Computed values

When the etch step (*N)2(*NH)Si(OH) + H2O(g) + H2O(g) → (*N)(*NH)Si(OH)2 + *NH + H2O(g) (H2O breaking the Si-N back bond (to *N), with a second H2O as the proton's relay) on non-crystalline Si$_{3}$N$_{4}$ with surface concentrations [NH$_{2}$] = 4.3 nm⁻² and [NH] = 4.3 nm⁻² (fourfold-coordinated Si, initially 1.64 Å from O and 1.71/1.79/1.86 Å from its N neighbors, 1.86 Å bond dissociates, 1.16 nm² simulation cell) is calculated with r2SCAN+rVV10 (remark: its edge-sharing tetrahedra may be unusually reactive; one patch of a glass that a learned potential made; one site of one small amorphous model; the surface is metastable, as it has a lower form), the r(Si–O) (newly formed bond, product) is 1.66 angstrom and the r(N–H) (newly formed bond, product) is 1.02 angstrom.
We ran r2SCAN+rVV10 on the etch step (*O)2Si(OH)2 + H2O(g) + H2O(g) → (*O)Si(OH)3 + *OH + H2O(g) (H2O breaking the Si-O back bond, with a second H2O as the proton's relay; once the site has reacted with 1 H2O) on amorphous Si$_{2}$N$_{2}$O surface bearing 1.7 NH$_{2}$ groups, 3.4 OH groups and 3.4 NH groups per square nanometer (Si site with initial Si-O bond lengths of 1.61, 1.62, 1.64 and 1.65 Å, cleavage of the 1.65 Å bond, 1.18 nm² surface cell) (remark: its edge-sharing tetrahedra may be unusually reactive; one patch of a glass that a learned potential made; one site of one small amorphous model; the reference surface relaxed to a lower form; the surface is metastable, as it has a lower form) and found that its r(Si–O) (newly formed bond, product) is 1.65 angstrom and its r(O–H) (newly formed bond, product) is 0.97 angstrom.